Q: What does r²SCAN give for MnRh4Ga3 in R-3m?
A: The elastic constant C11 is 334 GPa, the elastic constant C12 is 147 GPa, the elastic constant C13 is 134 GPa, the elastic constant C33 is 350 GPa, the elastic constant C44 is 89.1 GPa and the elastic constant C14 is -8.0 GPa.

Task: estimate the r2SCAN+U result for MgW4O12 (magnesium tungsten oxide) in P1.
Answer: elastic constant C44 51.0 GPa, elastic constant C55 59.6 GPa, elastic constant C66 107 GPa, elastic constant C14 -7.4 GPa, elastic constant C15 -1.6 GPa and elastic constant C16 -2.5 GPa